compound  symmetry  system  theory  remark  result
MoSi$_2$  I4/mmm  fluorine trapped by the molybdenum vacancy, F coordination: 1 Si, incl. E$_f$(V_Mo) vs. elemental Mo, F source: HF, H$_2$ released  DFT-r2SCAN  not checked against measurements; vacancy energies converge slowly with the cell's size in this crystal  dissolution energy neglecting zero-point vibrations 4.87 eV; solution energy E$_{sol}$ including zero-point energy 4.82 eV
monoclinic HfO$_2$  -  $\mathrm{In_{Hf}}$–$\mathrm{N_{O}}$, charge -1, spin 1/2, on the O site with 3 Hf at a mean 2.08 Å, about C1 symmetry, nucleus: O with 3 Hf at 2.04 to 2.14 Å, 2.81 Å from the atom with the most spin  PBEsol on HSE06 geometries  this charge is never the stable one  isotropic ¹⁷O HFCC -7.05 MHz; ¹⁷O anisotropic HFCC A$_{aniso}$ (A∥ = A$_{iso}$ + 2A_aniso) -6.77 MHz; C$_Q$(¹⁷O) -0.64 MHz; spin-up minus spin-down electron count in the atom's Voronoi cell 0.043 electrons
α-cristobalite SiO$_2$(101) surface with 4.9 single silanol groups per nm²  -  O atom (in C2H7NOSb; bonded to H and Sb; accepting an H bond from O) of the adsorbed product of the step O-Sb(NMe2)2* + H2O → O-Sb(NMe2)(OH)* + HNMe2 (earlier: Sb(NMe2)3 binds at O-H and loses NMe2 as HNMe2), coverage = 0.61/nm2  r2SCAN on r2SCAN+rVV10 geometries  the product may have lower forms  Q$_{Bader}$ of O (ground state) -1.26 e
the aqueous cleavage of the Si-N bond of Si(NH2)(OH)2-NHSiH3 (a cluster model of silicon nitride) by water (helped by NH3)  -  3 further explicit waters, etchant at 1 mol/L, associative path  r2SCAN-D4/SMD//B3LYP-D4  this method missed its lab check  free energy of the pre-reaction complex with respect to the isolated reactants at 25 °C 11.7 kJ/mol; free energy of TS1 (Si–O formation with H transfer) relative to the isolated reactants at 25 °C 41.1 kJ/mol; ΔG(INT1, adduct) at 25 °C relative to separated reactants 12.2 kJ/mol; relative free energy at 25 °C of the adduct formed as the second intermediate, with the sum of the isolated reactants set to zero -7.3 kJ/mol; Gibbs energy ΔG of transition state 3 (hydrogen transfer step) with respect to infinitely separated reactants at 25 °C 23.4 kJ/mol; Int3 adduct free energy vs. free reactants (25 °C) 18.3 kJ/mol
CuAu-I ordered InGaAs2  P-4m2  Ag on Ga's site, net spin 1 μB at charge -1 and 0 μB at charge -2  DD-r2SCAN  such values missed their lab check  spectral width of the emission at T = 0 K (h⁺ capture, initial q = -2) 0.08 eV
Nb4N3  I4/mmm  Mn on Nb's site, the lowest of the inequivalent sites  RPBE on r2SCAN geometries  not checked against measurements  dissolution energy of Mn with elemental bulk Mn and Nb as reference states 1.51 eV
gaseous BH(NH2)  -  name: amidohydridoboron  binary-encounter-Bethe (BEB) theory on G0W0 levels//ωB97X-D3(BJ)  not checked against measurements  E(σ$_{max}$) for electron-impact ionization 70 eV
antipolar orthorhombic Pbca ZrO$_2$ with a lanthanum cation fraction of 6.25% and a compensating oxygen-vacancy concentration of 1.56% of O sites  -  polar-phase (001) in-plane lattice, ε$_∥$ = +2%, this phase in its lowest-energy epitaxial orientation, single quasirandom Zr$_{30}$La$_2$O$_{63}$ supercell  DFT-r2SCAN  not checked against measurements  energy referenced to the polar Pca21 film -7.3 meV per formula unit
amorphous oxide with a metal composition of In:Ga:Zn = 4:1:1  -  In atom (bonded to 5 O; to 6 O without the defect; 2.79 Å from the defect) at an O vacancy (charge 0; the missing O was bonded to 3 In; nearest metals In at 1.5 Å, In at 2.3 Å, In at 2.8 Å, In at 3.8 Å and In at 3.9 Å)  HSE06 on r2SCAN geometries  such values missed their lab check, which had only other elements; a learned potential made the glass; includes a lasting rearrangement of the glass  ¹¹⁵In NQCC (C_Q) 274 MHz
(21-31) twin boundary in Mg-type Zr  -  -  DFT-r2SCAN  not checked against measurements  Griffith work of fracture of the perfect crystal on the boundary planes 3.59 J m-2
interstitial C near the polar-face SiO$_2$/4H-SiC interfaces, model 3  -  4.8 Å into a-SiO$_2$ from interface 1 (Si-face 4H-SiC(0001)/SiO$_2$), coordinated by 1 O and 1 Si in charge state +2, by 1 O and 2 Si in charge state -2  DFT-HSE06  one site in one model; one charge is only metastable; a lower electronic state wasn't relaxed; includes a wider rearrangement of the stack; not converged with the cell's size; its depth differs with its charge; this method missed its lab check  (-1/-2) charge transition level above the VBM of 4H-SiC 4.05 eV; -1/-2 ionization level below the CBM of 4H-SiC -0.91 eV; thermodynamic charge-state transition energy (-1/-2) measured from the valence band top of amorphous SiO$_2$ 6.71 eV; depth of the (-1/-2) defect level below the conduction band edge of amorphous SiO$_2$ 0.77 eV
4H-SiC  -  chlorine incorporated on the carbon sublattice complexed with vanadium incorporated on the silicon sublattice, 4H polytype, charge +3, spin 1/2, on the quasi-cubic site of C and the quasi-cubic site of Si, about Cs symmetry, nucleus: Cl with 3 Si at 2.30 to 2.31 Å and 1 V at 2.47 Å, part of the defect, 2.47 Å from the atom with the most spin  DD-PBE0 on HSE06 geometries  -  ³⁵Cl nuclear quadrupole coupling constant e²qQ/h 2.91 MHz; spin-up minus spin-down electron count in the atom's Voronoi cell 0.006 electrons
interstitial C in the subsurface of Si/Ti-terminated Ti$_5$Si$_3$(0001)  -  2.1 C nm⁻², minimum-energy subsurface site no deeper than 2.15 Å  RPBE on rescaled rev-vdW-DF2 geometries  the same calculation in rev-vdW-DF2 missed its lab check on pure metals  C absorption energy relative to CH$_4$(g) − 2 H$_2$(g) (negative if exothermic) -0.80 eV; relative energy (on-surface carbon taken as zero) -2.05 eV
V_Si near the interface of HfO$_2$-capped SiO$_2$ on Si(110)  -  0.8 Å into the Si from interface 1, the upper (110) face of Si against SiO2, at a site bonded to 1 O + 3 Si, Fermi level at the VBM of Si, against Si  HISS  one site in one model; includes a wider rearrangement of the stack; not checked against measurements  defect formation energy in charge state +1 2.14 eV; defect formation energy in charge state 0 2.21 eV; defect formation energy in charge state -2 5.63 eV
reaction Al(hfac)(CH$_3$)$_2$* → Al(CH$_3$)$_2$* + hfac* on Rh(211)  -  hfac: hexafluoroacetylacetonate  RPBE//rev-vdW-DF2  this method puts whole depositions too far uphill  energy of reaction with all species adsorbed separately 0.42 eV
amorphous ternary oxide containing gallium and zinc in a mole ratio of 1 to 5  -  Zn atom (bonded to 4 O; 2.71 Å from the defect) at interstitial H (charge -1; as H on metal; nearest metals Zn at 1.6 Å, Ga at 2.6 Å, Zn at 2.7 Å, Zn at 3.0 Å and Ga at 3.0 Å)  DFT-r2SCAN  not checked against measurements; a learned potential made the glass; usually not the lowest form at this charge; includes a lasting rearrangement of the glass; without the cell's charged background, about 0.2 eV higher per unit of positive charge; with the core hole its sign may differ  initial-state zinc 1s core-electron binding energy minus its mean value in the film without defects 0.01 eV; initial-state ΔBE(Zn 1s) vs. the same atom without the defect 0.04 eV